First-principles data

Formula & Space group & Method & Result \\
\hline
cubic Pb3GeS4 & P213 & r2SCAN+rVV10 & volume 24.8 Å³/atom \\
tetragonal LiLaTa2O7 & I-4m2 & DD-r2SCANH with spin-orbit coupling & calculated band gap 4.93 eV \\
monoclinic LiCl3·2H2O & P2/m & r2SCAN+rVV10 & volume 14.6 Å³/atom \\
monoclinic Ca4HF7 & Pm & r²SCAN & density 3.36 g/cm³; cohesive energy 5.16 eV/atom \\